Calculated properties

Crystal & Space group & Case & Theory & Bader charge of Fe [e] & Magnetic moment of Fe [μB] & Relaxation volume [Å³] & Shortest Fe-Ni distance [Å] & Shortest Fe-Si distance [Å] \\
\hline
cubic trinickel silicide & Pm$\bar{3}$m & Fe$_{\mathrm{Ni}}$ & r²SCAN & 0.32 & 2.50 & 1.9 & 2.45 & 2.49 \\